Simulation summary

DFT (r2SCAN) gives Zn4In3HgAl4 in I4mm, tetragonal an energy of mixing ΔE_mix (reference states: ZnInAl and ZnHgAl, both in space group P4/nmm) of 0.997 meV/atom.